DFT results

crystal & case & functional & Sc 4s AO contribution to the excess-electron MO (optimized anion) [%] & fraction of the relaxed anion's excess-electron orbital outside the occupied free-atom shells [%] & root-mean-square (RMS) radius of the orbital occupied by the extra electron in the geometry-optimized anion [Å] \\
\hline
gaseous Sc(MeCp) & name: (methylcyclopentadienyl)scandium & ωB97M-V//ωB97X-D3(BJ) & 76 & 21 & 2.9 \\
gaseous ScCp & name: (cyclopentadienyl)scandium & ωB97M-V//ωB97X-D3(BJ) & 76 & 21 & 2.9 \\